r2SCAN meta-GGA gives ordered Sn<sub>0.5</sub>Ge<sub>0.5</sub> (space group I-4m2) (biaxially strained by +2.4% in the (001) plane) a cell parameter a of 4.431 Å, a length of lattice vector c of 18.10 Å, a mass density of 5.364 g/cm3, a nearest-neighbor distance averaged over all atoms of 2.646 Å, a min. Ge–1NN distance of 2.574 Å and a longest Ge–X distance (X = first-shell neighbor) of 2.676 Å.

DFT (PBE) predicts that ordered Hf<sub>0.5</sub>Zr<sub>0.5</sub>N (space group P-6m2) has a cell parameter a of 3.172 Å, a length of lattice vector c of 16.42 Å, a mass density of 10.36 g/cm3, a nearest-neighbor distance averaged over all atoms of 2.280 Å, a min. Zr–1NN distance of 2.287 Å and a longest Zr–X distance (X = first-shell neighbor) of 2.304 Å.